DFT results

* spinel Hf3N4: PET-MAD-S 1.6 (machine-learned potential) energy relative to the I-43d structure -106.9 meV/atom